DFT results

RbLiMgSe2 (I-4m2); PBEsol; polycrystalline shear modulus in the Voigt-Reuss-Hill approximation 13.72 GPa; VRH-averaged elastic modulus E 34.58 GPa; elastic tensor component C11 57.77 GPa; elastic tensor component C12 8.67 GPa; elastic tensor component C13 12.13 GPa
NbPd5Si (P4/mmm); PET-OMat-S (machine-learned potential); polycrystalline shear modulus in the Voigt-Reuss-Hill approximation 57.70 GPa; VRH-averaged elastic modulus E 155.8 GPa; elastic tensor component C11 224.0 GPa; elastic tensor component C12 149.5 GPa; elastic tensor component C13 140.9 GPa; elastic tensor component C33 244.7 GPa
Cd2Hg4Se3Te3 (P3m1); PBEsol; polycrystalline shear modulus in the Voigt-Reuss-Hill approximation 14.05 GPa; VRH-averaged elastic modulus E 38.24 GPa; elastic tensor component C11 69.34 GPa; elastic tensor component C12 36.51 GPa; elastic tensor component C13 31.66 GPa; elastic tensor component C33 73.51 GPa
ordered Sn0.5Si6.5Pb (P-42m), using the SnGe2Si13 cell parameters; r2SCAN; polycrystalline shear modulus in the Voigt-Reuss-Hill approximation 52.16 GPa; VRH-averaged elastic modulus E 135.0 GPa; elastic tensor component C11 161.2 GPa; elastic tensor component C12 82.98 GPa; elastic tensor component C13 83.60 GPa; elastic tensor component C33 159.8 GPa
F (P21/c); r2SCAN+D3(BJ) (remark: doubtful: it relaxed to a cell whose proportions differ from the given one's by over 8%); polycrystalline shear modulus in the Voigt-Reuss-Hill approximation 5.17 GPa; VRH-averaged elastic modulus E 13.54 GPa; polycrystalline Poisson's ratio ν (Hill average) 0.310
Sc2Ir2Zn (Immm); PET-OMat-S (machine-learned potential); polycrystalline shear modulus in the Voigt-Reuss-Hill approximation 41.08 GPa; VRH-averaged elastic modulus E 112.1 GPa; polycrystalline Poisson's ratio ν (Hill average) 0.364; longitudinal sound speed in the polycrystalline material 4.378 km s⁻¹; polycrystalline shear wave velocity 2.022 km s⁻¹; θ_D from elastic constants 259.5 K
Ga2Si2S5O (Cm); PBEsol; polycrystalline shear modulus in the Voigt-Reuss-Hill approximation 39.41 GPa; VRH-averaged elastic modulus E 100.3 GPa; polycrystalline Poisson's ratio ν (Hill average) 0.272; longitudinal sound speed in the polycrystalline material 6.049 km s⁻¹; polycrystalline shear wave velocity 3.385 km s⁻¹
Mg3HgSe4 (Pmm2), on the lattice of Cd3HgSe4; r2SCAN; polycrystalline shear modulus in the Voigt-Reuss-Hill approximation 17.70 GPa; VRH-averaged elastic modulus E 45.57 GPa; polycrystalline Poisson's ratio ν (Hill average) 0.287; longitudinal sound speed in the polycrystalline material 3.757 km s⁻¹; polycrystalline shear wave velocity 2.052 km s⁻¹
Co2AgAl3 (P3m1); EAM (force field); polycrystalline shear modulus in the Voigt-Reuss-Hill approximation 38.61 GPa; VRH-averaged elastic modulus E 102.3 GPa; elastic tensor component C11 176.1 GPa; elastic tensor component C12 84.41 GPa; elastic tensor component C13 65.48 GPa; elastic tensor component C33 118.3 GPa
CaLa3Te4 (Cmmm); PET-MAD-S 1.6 (machine-learned potential); polycrystalline shear modulus in the Voigt-Reuss-Hill approximation 14.15 GPa; VRH-averaged elastic modulus E 38.80 GPa; polycrystalline Poisson's ratio ν (Hill average) 0.371; longitudinal sound speed in the polycrystalline material 3.382 km s⁻¹; polycrystalline shear wave velocity 1.533 km s⁻¹; θ_D from elastic constants 159.9 K
LaCoSnN (P4/nmm); MACE-MPA-0 (machine-learned potential); polycrystalline shear modulus in the Voigt-Reuss-Hill approximation 33.89 GPa; VRH-averaged elastic modulus E 91.05 GPa; elastic tensor component C11 123.6 GPa; elastic tensor component C12 69.23 GPa; elastic tensor component C13 89.71 GPa; elastic tensor component C33 138.4 GPa
CaRhCoP2 (I-4m2); PET-OMat-S (machine-learned potential); polycrystalline shear modulus in the Voigt-Reuss-Hill approximation 65.09 GPa; VRH-averaged elastic modulus E 163.6 GPa; elastic tensor component C11 198.3 GPa; elastic tensor component C12 55.29 GPa; elastic tensor component C13 80.17 GPa; elastic tensor component C33 178.8 GPa